Simulation summary

Within PET-OMat-S (machine-learned potential), tetragonal LaCuAl3 [I4mm] is found to have a volume of 19.8 Å³/atom.
monoclinic CaS2 [C2/c] was studied in HSE06, where its volume equals 22.4 Å³/atom.